First-principles data

gaseous Zr(NMe2)2(OSiH3), name: bis(dimethylamido)(siloxo)zirconium
functional: ωB97M-V//ωB97X-D3(BJ)
remark: not checked against measurements
adiabatic electron affinity Eea: 0.32 eV

gaseous WCp2, name: bis(cyclopentadienyl)tungsten
functional: PBE0-D3(BJ)//ωB97X-D3(BJ)
adiabatic electron affinity Eea: 0.32 eV

gaseous TiCl4(AsH3), name: (arsine)tetrachlorotitanium
functional: PBE0-D3(BJ)//ωB97X-D3(BJ)
remark: not checked against measurements
adiabatic EA with the anion optimized to a complex of weakly interacting fragments: 2.88 eV
vertical detachment energy of the anion (weakly bound fragments): 3.36 eV

gaseous C(OH)2, name: dihydroxocarbon
functional: B2GP-PLYP-D3(BJ)//ωB97X-D3(BJ)
remark: not checked against measurements; this method's vertical and adiabatic electronic energies are in an impossible order, so at least one is poor
adiabatic EA with the anion optimized to a complex of weakly interacting fragments: 1.65 eV
vertical detachment energy of the anion (weakly bound fragments): 1.14 eV